First-principles data

We ran LAK on r2SCAN geometries on an O atom (bonded to 3 In; 2.95 Å from the defect) at an O vacancy with one H 3.3 Å away (charge -1; as H on metal; the missing O was bonded to 3 In and 1 Zn; the metals nearest to the vacant site are In at 1.8 Å, In at 1.9 Å, In at 2.0 Å, In at 3.4 Å and In at 3.5 Å) in amorphous In-Zn oxide (In:Zn = 2:1) (remark: such values missed their lab check; a learned potential made the glass; metals trap two of the electrons, and in HSE06 such forms are almost never as stable as charge +1) and found that its quadrupole coupling C_Q of ¹⁷O is 5.13 MHz.